Computed values

[r²SCAN with HSE06's shift] glassy (Ta2O5)0.667(Al2O3)0.185(TiO2)0.148 (remark: a learned potential made the glass): calculated Tauc gap = 4.61 eV, refractive index at 633 nm = 2.011
[r²SCAN+rVV10] amorphous Si55Ca20Zr17B8 oxide (remark: a learned potential made the glass): density = 2.944 g/cm³, Young's modulus = 65.7 GPa, mean coordination of the cations = 4.60, mean bond length = 1.902 Å, formation energy = -3.12 eV/atom
[DFT-r2SCAN] glassy In17Si6Sb20Se57 (remark: a learned potential made the glass): static dielectric constant = 21.9
[DFT-r2SCAN] glassy (SiO2)0.81(GeO2)0.19 (remark: a learned potential made the glass): static dielectric constant = 4.30
[r²SCAN with HSE06's shift] glassy (HfO2)0.628(Al2O3)0.163(SiO2)0.209 (remark: a learned potential made the glass): calculated Tauc gap = 5.80 eV, refractive index at 633 nm = 1.848
[r²SCAN with HSE06's shift] glassy (SnO2)0.825(ZnO)0.144(In2O3)0.031 (remark: a learned potential made the glass): refractive index at 633 nm = 2.112
[DFT-r2SCAN] amorphous In74Hf19W7 oxide (remark: a learned potential made the glass): static dielectric constant = 17.3
[DFT-r2SCAN] amorphous Hf55Ti30Y15 oxide (remark: a learned potential made the glass): static dielectric constant = 21.2
[DFT-r2SCAN] glassy AlO0.6N0.6 (remark: a learned potential made the glass): static dielectric constant = 9.54
[DFT-r2SCAN] glassy (Ga2O3)0.227(SnO2)0.368(ZrO2)0.27(ZnO)0.135 (remark: a learned potential made the glass): static dielectric constant = 15.0
[DFT-r2SCAN] glassy (ZnO)0.52(SnO2)0.32(GeO2)0.16 (remark: a learned potential made the glass): static dielectric constant = 13.2
[DFT-r2SCAN] glassy (In2O3)0.29(SnO2)0.49(SiO2)0.219 (remark: a learned potential made the glass): static dielectric constant = 14.3